Calculations on EuSiF6 (space group R-3m) (gap: HSE06, wavelength: 589, thickness: 500) with an independent-particle absorption spectrum (r2SCAN, shifted to HSE06's gap) yield a νd of 69.5.

With an independent-particle absorption spectrum (PBE, shifted to HSE06's gap), we obtain for monoclinic Dy2O3 (space group C2/m) (gap: HSE06, wavelength: 589, thickness: 500) a νd of 46.1.